{"formula": "bare (110)-oriented tantalum surface", "case": "surface Ta atom (bonded to 10 Ta, and to O and Ru of the adsorbate; 0.1 Å above the adsorbate-free surface's top heavy atom) beside reacted RuO4 (split into ORu (on Ta) and 3 × O (on Ta)), surface coverage 0.81 nm⁻²", "xc": "r2SCAN on r2SCAN+rVV10 geometries", "remark": "other products may be lower", "initial-state Bader charge of Ta (no core hole) [e]": 0.62, "QTAIM charge of Ta in the presence of the core hole, including the hole's charge [e]": -0.12}